{"compound": "Sn3GeSi2N8", "space_group": "Pm", "method": "LDA", "volume per atom [A^3/atom]": 13}